Calculated properties

| Formula | System | Theory | Remark | Result |
|---|---|---|---|---|
| an antiparallel bilayer of PtS2 midway between AbC AcB and AbC BaC stacking | under a vertical pressure of 2 GPa, sites lettered from the bottom, anions in capitals | optB86b-vdW | not checked against measurements; sensitive to the choice of valence shells | relative energy (enthalpy) vs. AbC AcB stacking 42.18 meV per unit cell; distance from the top atomic plane of the lower layer to the bottom atomic plane of the upper layer 2.703 Å |
| bilayer 1T-HfSe₂ with antiparallel AbC–CbA stacking order | under 8 GPa of vertical compressive stress, atomic planes lettered upward, capitals mark anions | HSE06-D3(BJ) on r2SCAN+rVV10 geometries | not checked against measurements; sensitive to the layer spacing, which this method didn't relax | relative energy (enthalpy) vs. AbC AcB stacking 409.14 meV per unit cell |
| bilayer 1T-SnS₂ with antiparallel AbC–CbA stacking order | under 2 GPa of vertical compressive stress, atomic planes lettered upward, capitals mark anions | optB86b-vdW | not checked against measurements; sensitive to the choice of valence shells | relative energy (enthalpy) vs. AbC AcB stacking 189.20 meV per unit cell; distance from the top atomic plane of the lower layer to the bottom atomic plane of the upper layer 3.404 Å |